Simulation summary

PET-MAD-S 1.6 (machine-learned potential) predicts that Cu3Sn (I4/mmm) (remark: without LO-TO splitting) has a highest-frequency Γ mode without LO–TO splitting of 200 1/cm.
DFT-LDA predicts that TiMo2GaC2 (P63/mmc) (at the lattice parameters of TiMo2AlC2) has an average DOS within approximately ±0.4 eV of the Fermi level of 0.445 states/eV per atom.
HSE gives GaN (P63/mmc) a calculated band gap of 2.64 eV. Experiment gives GaN (2H, P63mc) a band gap of 3.5 eV (2 K, gap at Gamma).
Stillinger-Weber (force field) predicts that HgTe (F-43m) (-4.5% biaxial strain in the (001) plane, other dimensions held) has a minimum optical phonon frequency ω_min at the Γ point (imaginary modes negative) of 184.7 1/cm.
GGA-PBEsol gives LiFeHf2O6 (R3) (remark: doubtful) an electron band mass of 3.77 mₑ.
r²SCAN predicts that NbAsS (Immm) (-1.5% [001] uniaxial strain) has an average DOS within approximately ±0.2 eV of the Fermi level of 0.766 states/eV per atom, a strain energy Es of 1.636 meV atom⁻¹ and a tension-positive uniaxial stress of -2.033 GPa.
WC gives MgZr2Ti (P4/mmm) (remark: doubtful) a mean carrier speed at the Fermi energy of 2.823 10⁵ m/s.
PBE0+SOC predicts that AgLiAl2Se4 (I-4) has a G_Hill of 19.81 GPa, a Young's modulus E in the Hill approximation of 52.16 GPa, a C11 of 66.19 GPa, a C12 of 35.29 GPa, a C13 of 40.47 GPa and a C33 of 61.57 GPa.